At the r2SCAN meta-GGA level, SrBrCl (F4̄3m, cubic) shows a G-modulus of 11 GPa and an E of 29 GPa. At the r2SCAN meta-GGA level, Ni₂PtB (Cmcm, orthorhombic) shows a G-modulus of 67 GPa and an E of 183 GPa.